MgHgCd$_2$S$_4$ in I$\bar{4}$2m by r2SCAN's bands fitted to HSE06's (with spin-orbit coupling) -> energy gap E$_g$ of the band structure used, at the HSE06+SOC level 2.21 eV
Cu$_2$SiTe$_3$ in Cmc2$_1$, temperature: 900, bands: hse06, carriers: holes, doping: 19 by r2SCAN's bands fitted to HSE06's (with spin-orbit coupling) -> energy gap E$_g$ of the band structure used, at the HSE06+SOC level 0.81 eV
RhIrS$_3$ in R$\bar{3}$, temperature: 600, bands: hse06, carriers: holes, doping: 19 by r2SCAN's bands fitted to HSE06's (with spin-orbit coupling) -> energy gap E$_g$ of the band structure used, at the HSE06+SOC level 1.57 eV
Cu$_2$BeSiSe$_4$ in I$\bar{4}$2m by r2SCAN's bands fitted to HSE06's (with spin-orbit coupling) -> energy gap E$_g$ of the band structure used, at the HSE06+SOC level 1.63 eV
Sr$_2$GeI$_2$ in P2$_1$/m, temperature: 600, bands: hse06, carriers: holes, doping: 19 by r2SCAN's bands fitted to HSE06's (with spin-orbit coupling) -> energy gap E$_g$ of the band structure used, at the HSE06+SOC level 0.59 eV
Au$_3$Ge$_2$Si$_3$P$_6$ in I$\bar{4}$3m, temperature: 900, bands: hse06, carriers: holes, doping: 19 by r2SCAN's bands fitted to HSE06's (with spin-orbit coupling) -> energy gap E$_g$ of the band structure used, at the HSE06+SOC level 0.69 eV
MgGe$_3$Te$_4$ in R3m, temperature: 600, bands: hse06, carriers: holes, doping: 19 by r2SCAN's bands fitted to HSE06's (with spin-orbit coupling) -> energy gap E$_g$ of the band structure used, at the HSE06+SOC level 0.64 eV
KTl$_3$Cu$_4$O$_4$ in Cm, temperature: 300, bands: hse06, carriers: holes, doping: 19 by r2SCAN's bands fitted to HSE06's (with spin-orbit coupling) -> energy gap E$_g$ of the band structure used, at the HSE06+SOC level 1.40 eV
Be$_2$SnGeP$_4$ in I$\bar{4}$ by r2SCAN's bands fitted to HSE06's (with spin-orbit coupling) -> energy gap E$_g$ of the band structure used, at the HSE06+SOC level 1.58 eV
ScAlCO in R-3m, temperature: 300, bands: hse06, carriers: holes, doping: 19 by r2SCAN's bands fitted to HSE06's (with spin-orbit coupling) -> energy gap E$_g$ of the band structure used, at the HSE06+SOC level 1.19 eV
CdGa$_4$Sb$_4$Se in R3m by r2SCAN's bands fitted to HSE06's (with spin-orbit coupling) -> energy gap E$_g$ of the band structure used, at the HSE06+SOC level 0.75 eV
Si$_2$TeS in P2$_1$, temperature: 900, bands: hse06, carriers: holes, doping: 19 by r2SCAN's bands fitted to HSE06's (with spin-orbit coupling) -> energy gap E$_g$ of the band structure used, at the HSE06+SOC level 1.00 eV
Sr$_3$BN$_3$ in P4/mmm, temperature: 900, bands: hse06, carriers: electrons, doping: 19 by r2SCAN's bands fitted to HSE06's (with spin-orbit coupling) -> energy gap E$_g$ of the band structure used, at the HSE06+SOC level 1.30 eV
ZrSn2Se4 in C2/m by r2SCAN's bands fitted to HSE06's (with spin-orbit coupling) -> energy gap E$_g$ of the band structure used, at the HSE06+SOC level 1.16 eV
Ba$_2$ZnSe$_3$ in Pnma, temperature: 300, bands: hse06, carriers: holes, doping: 19 by r2SCAN's bands fitted to HSE06's (with spin-orbit coupling) -> energy gap E$_g$ of the band structure used, at the HSE06+SOC level 2.48 eV
Se$_{11}$S in C2 by r2SCAN's bands fitted to HSE06's (with spin-orbit coupling) -> energy gap E$_g$ of the band structure used, at the HSE06+SOC level 1.63 eV
Cu$_2$AuVSe$_4$ in P3$_1$, temperature: 600, bands: hse06, carriers: holes, doping: 19 by r2SCAN's bands fitted to HSE06's (with spin-orbit coupling) -> energy gap E$_g$ of the band structure used, at the HSE06+SOC level 1.58 eV
Na$_2$CuSb in Cmcm, temperature: 600, bands: hse06, carriers: holes, doping: 19 by r2SCAN's bands fitted to HSE06's (with spin-orbit coupling) -> energy gap E$_g$ of the band structure used, at the HSE06+SOC level 0.95 eV
Zn$_2$AuInSn$_2$Te$_8$ in P$\bar{4}$, temperature: 600, bands: hse06, carriers: electrons, doping: 19 by r2SCAN's bands fitted to HSE06's (with spin-orbit coupling) -> energy gap E$_g$ of the band structure used, at the HSE06+SOC level 0.70 eV
PbThTe3 in Fddd, temperature: 600, bands: hse06, carriers: holes, doping: 19 by r2SCAN's bands fitted to HSE06's (with spin-orbit coupling) -> energy gap E$_g$ of the band structure used, at the HSE06+SOC level 1.81 eV
CdAsP in Pna2$_1$, temperature: 300, bands: hse06, carriers: holes, doping: 19 by r2SCAN's bands fitted to HSE06's (with spin-orbit coupling) -> energy gap E$_g$ of the band structure used, at the HSE06+SOC level 1.81 eV
WFeGe in F$\bar{4}$3m, temperature: 900, bands: hse06, carriers: holes, doping: 19 by r2SCAN's bands fitted to HSE06's (with spin-orbit coupling) -> energy gap E$_g$ of the band structure used, at the HSE06+SOC level 0.82 eV
CdSbP in P4$_1$22, temperature: 600, bands: hse06, carriers: electrons, doping: 19 by r2SCAN's bands fitted to HSE06's (with spin-orbit coupling) -> energy gap E$_g$ of the band structure used, at the HSE06+SOC level 0.74 eV
SnGeTe$_2$ in R3m by r2SCAN's bands fitted to HSE06's (with spin-orbit coupling) -> energy gap E$_g$ of the band structure used, at the HSE06+SOC level 0.21 eV